Computed values

Ba2Ga6O11 [Pnnm] by r2SCAN shifted to the HSE06 gap -> a-axis refractive index at 589 nm 1.83, refractive index along the b axis at 589 nm 1.84, c-axis refractive index at 589 nm 1.84